Simulation summary

ZnS (zinc(II) sulfide), (10-10)-oriented slab, about 10 Å thick, with selenium in place of the outermost sulfur | DFT (LDA) | electron affinity χ 4.16 eV
(010)-oriented MgZnO2 surface (space group No. 26), 16.8 Å thick | r2SCAN+rVV10 | electron affinity χ 3.06 eV
Mg4SiGe (space group R-3m), (11-20) surface, 9.0 Å film | HSE06@PBE | electron affinity χ 3.13 eV
rutile GeO2 (space group P42/mnm), (100) surface, 15.6 Å film | revPBE | electron affinity χ 6.45 eV
(010)-oriented M'-type yttrium orthotantalate surface, 11.1 Å thick | DFT-PBEsol | electron affinity χ 3.53 eV
AlBN2 (space group P3m1), (11-20) surface, 7.1 Å film | DFT-PBEsol | electron affinity χ 2.58 eV
(11-20)-oriented AlGaP2 surface (space group No. 156), 5.8 Å thick | DFT-PBE | electron affinity χ 4.51 eV
(11-20)-oriented GeSi5 surface (space group No. 156), d_slab = 7.8 Å, hydrogen termination | DFT-PBE | electron affinity χ 3.44 eV
ZrSiO4 (zirconium(IV) silicate) (space group No. 119), (100) surface plane, 5.6 Å thick | DFT-PBEsol | electron affinity χ 2.68 eV
(11-20)-oriented GaAlBi2 surface (space group No. 156), 8.9 Å thick | PBE+D3 | electron affinity χ 3.79 eV
CdTe, (110) film, about 12 Å thick, with Se for the outermost Te | DFT-PBEsol | electron affinity χ 4.51 eV
(11-20)-oriented Al5PAs3Sb surface (space group No. 160), 6.1 Å thick | DFT-PBE | electron affinity χ 5.00 eV
(100)-oriented monoclinic GaAlO3 surface, 11.8 Å thick | HSE06@PBE | electron affinity χ 3.45 eV
Sc3AlN4 (space group R-3m), (11-20) surface, 4.7 Å film | DFT-PBE | electron affinity χ 3.34 eV
(11-20)-oriented In2GaAl2P5 surface (space group No. 160), 6.0 Å thick | DFT-PBE | electron affinity χ 4.80 eV
PbS (lead sulphide) (space group No. 186), (11-20) surface plane, 6.2 Å thick | DFT-PBEsol | electron affinity χ 4.05 eV; vs observed: PbS (Fm-3m): electron affinity 4.6 eV (300 K)
ilmenite CdSnO3 (space group R-3), (11-20) surface, 11.0 Å film | DFT-PBE | electron affinity χ 5.65 eV
(001)-oriented PbCl2-type calcium difluoride surface, 13.9 Å thick | PBE0@PBE | electron affinity χ 0.65 eV
ScAgBr4 (space group No. 10), two-dimensional structure, 1 layer thick | PBE+D3(BJ) | electron affinity χ 4.61 eV
HfTiO4 (hafnium titanate) (space group No. 7), (010) surface plane, 9.4 Å thick | hybrid DFT (HSE06) | electron affinity χ 4.08 eV
(11-20)-oriented Sn2GeSi surface (space group No. 160), d_slab = 8.6 Å, hydrogen termination | HSEsol | electron affinity χ 3.41 eV
LiMgN (lithium magnesium nitride) (space group No. 131), (101) surface plane, 11.5 Å thick | HSE06@PBE | electron affinity χ 1.81 eV
stishovite (SiO2) (space group P42/mnm), (100) surface, 6.3 Å film | HSE06@PBE | electron affinity χ 3.48 eV; vs observed: SiO2 (amorphous): electron affinity 0.9 eV (300 K, approximate)
(11-20)-oriented KMgAs surface (space group No. 186), 6.7 Å thick | revTPSS | electron affinity χ 2.84 eV
Pt3Se4S2, sheet | hybrid DFT (HSE06) | electron affinity χ 4.30 eV
CdI2-type hafnium(IV) sulfide, two-dimensional structure, 1 layer thick | optB88-vdW | electron affinity χ 5.38 eV
(11-20)-oriented Cs4CdAsP surface (space group No. 160), 12.4 Å thick | DFT-PBEsol | electron affinity χ 1.83 eV
Sb2SeTe2 (space group No. 6), two-dimensional structure, 2 layers thick | HSE06@PBE (remark: doubtful) | electron affinity χ 4.43 eV
MgAl2S4 (space group R-3m), sheet, 2 layers | r2SCAN+D4 | electron affinity χ 3.06 eV
CdHgSSe (space group R3m), (11-20) surface, 6.3 Å film | PBE+D3 | electron affinity χ 4.30 eV
BaCl2 (barium dichloride), (001)-oriented slab, about 9 Å thick, with iodine in place of the outermost chlorine | optB88-vdW | electron affinity χ 2.36 eV
(001)-oriented B1 magnesium monosulfide surface, 12.9 Å thick | DFT-PBEsol | electron affinity χ 2.80 eV